Calculated properties

Q: What does PBE give for ordered Sn0.5Si0.5O2 (P21) (pressurized to 4.5 GPa)?
A: The maximum first-shell Si–neighbour separation r_max is 1.649 angstrom and the volumetric change is -19.85 %.